First-principles data

- CuYO2 (C2/m): N12 calculated energy band gap 2.86 eV [measured: CuYO2 (phase not stated): optical gap 3.5 eV]
- Cu2GeS3 (Imm2), uniaxially strained by -2.25% along [010]: r²SCAN atomic volume 18.1 A^3/atom
- ZnBaSi3 (I4mm): HSE06 heat of formation -0.17 eV atom⁻¹
- SnCuBa (P-6m2), cell parameters taken from BaAuSn: MVS mean density of states in a window of roughly ±0.2 eV centred on EF 0.657 states/eV per atom, mean carrier speed at the Fermi energy 4.387 10⁵ m/s
- ThO2 (Fm-3m), -2.25% uniaxial strain along [111], other dimensions held: RS-DDH calculated energy band gap 6.58 eV [measured: unstrained ThO2 (Fm-3m): band gap 5.5 eV (approximate)]
- Al2Y (P6/mmm): HSE06 (remark: without LO-TO splitting) highest phonon wavenumber at q = 0 (without LO–TO splitting) 366 1/cm
- Al4Ga3N7 (R3m): GGA-PBEsol calculated energy band gap 2.59 eV
- TlRbS2 (P-6m2): SCAN+rVV10 calculated energy band gap 1.54 eV
- Bi2Au3La3SbH3 (R3): HSE06 calculated energy band gap 0.51 eV
- HfCu2BaS4 (I222): rMS-RPBEl heat of formation -1.11 eV atom⁻¹
- SnNiFe2 (F-43m): r2SCAN+rVV10 magnetization M 1.40 μB per atom
- PbZn4S2Se3 (R3m): r2SCAN+rVV10 heat of formation -0.76 eV atom⁻¹
- Li2PbGeS3Se (Cm), +2% biaxial strain in the (010) plane, other dimensions held: PET-MAD-S 1.6 (machine-learned potential) strain-induced change in total energy 4.243 meV per atom, half-trace of the in-plane stress tensor (compression negative) 1.410 GPa
- BeCN2 (I-4m2): optB86b-vdW (remark: without LO-TO splitting) highest phonon wavenumber at q = 0 (without LO–TO splitting) 2127 1/cm
- AuIr3 (R-3m): MACE-MPA-0 (machine-learned potential) lowest optical phonon frequency at Γ (imaginary shown as negative) 48.40 1/cm
- Fe2Pt5Pd (I4/mmm): GGA-PBEsol (remark: not the ground state) bulk modulus 246 GPa